First-principles data

orthorhombic TlAlPAs [Pmm2] by r2SCAN -> formation enthalpy -0.24 eV/atom
VW2 [I4/mmm] by LDA+SOC -> computed E<sub>g</sub> 0.00 eV
NiAs-type NbS by PBEsol+DMFT -> largest local d moment surviving at long times in the paramagnet 0.143 Bohr magnetons, largest instantaneous d-shell magnetic moment 1.694 Bohr magnetons, quasiparticle mass enhancement 1.125
monoclinic LuBi<sub>3</sub>Mo<sub>4</sub>N<sub>12</sub> [C2] by HSE06 -> computed direct band gap 1.896 eV
monoclinic Ta<sub>2</sub>Co<sub>7</sub> [C2/m], constrained to the Hf<sub>2</sub>Co<sub>7</sub> lattice by HSE06 (remark: doubtful: it relaxed to a cell whose proportions differ from the given one's by over 8%) -> magnetic moment per atom 1.42 μ_B/atom
Na4GaBr5 [C2/m], on the lattice of Na4GaI5 by HSE06 -> average nearest-neighbour interatomic distance 3.185 Å, ⟨d⟩ from the Br site to its 6 NNs 3.263 Å
orthorhombic FeMnPtAu<sub>5</sub> [Pmm2] by rev-vdW-DF2 -> magnetic moment per atom 0.90 μ_B/atom
cubic PtCo<sub>3</sub> [Pm-3m], -2.4% (110) biaxial strain by TM -> magnetic moment per atom 1.40 μ_B/atom